Simulation summary

We ran r²SCAN molecular dynamics on the recoil ejection of In from the surface of bare bixbyite In2O3(111) (individual trajectory of indium recoiling perpendicularly outward from 0.87 Å below the slab's highest atom, initial kinetic energy 15.89 eV, 5 In–O bonds to the surface, 0 K, 1.78 nm² cell) and found that its rise of the In (at 90.52 fs) is 3.54 Å, its rise of the In (at 108.52 fs) is 4.04 Å, its rise of the In (at 126.52 fs) is 4.51 Å, its rise of the In (at 147.52 fs) is 5.02 Å and its rise of the In (at 168.52 fs) is 5.51 Å.